Simulation summary

Within DFT-PBEsol, Hg2CeSr [P4/mmm, #123] is found to have an average volume per atom of 28 Å^3/atom.

Within optB86b-vdW, ordered RuGe0.25Si0.75 [R3, #146] is found to have a formation energy of -0.5 eV per atom.

SrPb2S3 [Immm, #71] was studied in DFT-PBEsol, where its aggregate shear-wave velocity V_S equals 2.211 km s⁻¹ and its Debye temperature derived from elastic moduli equals 247.1 K.

Cu2Ba [P6/mmm, #191] was studied in DFT (LDA), where its Debye temperature derived from elastic moduli equals 228.7 K.

Within DD-PBE0, TeS2 [R-3m, #166] is found to have a calculated minimum direct band gap of 0.908 eV.

BaEu3Zn2 [P4mm] was studied in DFT-PBEsol, where its bulk modulus K equals 22 GPa.

Within DFT-PBEsol, GaCuSeTe [I212121, #24] ((100) plane strained biaxially by +1.6%) (remark: without LO-TO splitting) is found to have a highest Γ-point phonon frequency of 217 cm⁻¹.

ZnZr5 [P-62m, #189] (shear strain of +2.25% between the [1-100] and [11-20] directions) was studied in HISS, where its density of states within about 0.2 eV of the Fermi energy equals 0.497 states/eV per atom, its strain energy E_s equals 2.027 meV/atom and its shearing stress equals 1.302 GPa.

Within OFR2, ZrSrTeO6 [P312, #149] is found to have a hole effective mass (harmonic mean over directions) of 6.027 m0.

Within vdW-DF3-opt1, Mg3Hg3Se5Te [P3m1] is found to have an average volume per atom of 29 Å^3/atom.

Within hybrid DFT (HSE06), Y3ZnN [Pm-3m, #221] is found to have a density of states within about 0.2 eV of the Fermi energy of 0.646 states/eV per atom, a polycrystalline shear modulus in the Voigt-Reuss-Hill approximation of 66.30 GPa, a Hill-averaged Young's modulus of 158.0 GPa, a second-order elastic constant C11 of 173.9 GPa, a second-order elastic constant C12 of 41.29 GPa and a second-order elastic constant C44 of 66.28 GPa.

GaInLi2O4 [I-4, #82] was studied in DFT-PBEsol, where its formation energy equals -1.9 eV per atom.

TaScO4 [I-4m2, #119] was studied in DFT (LDA) (remark: without LO-TO splitting), where its highest Γ-point phonon frequency equals 689 cm⁻¹.

Within HISS, CaPb2SbBr2Cl [P4/mmm, #123] is found to have an average volume per atom of 34 Å^3/atom.

Within DFT-PBEsol, InAgAuSn [P42/mmc, #131] is found to have a formation energy of 0.0 eV per atom.

AuPd2Pt [P4/mmm, #123] was studied in DFT-PBEsol, where its lowest zone-centre optic mode frequency (negative when imaginary) equals 112.2 cm⁻¹, its phonon-limited basal-plane resistivity at 300 K equals 6.200 μΩ·cm, its phonon contribution to the c-axis resistivity at 300 K equals 6.672 μΩ·cm, its λ_e-ph equals 0.269 and its electron mean free path λ (300 K) equals 13.50 nm.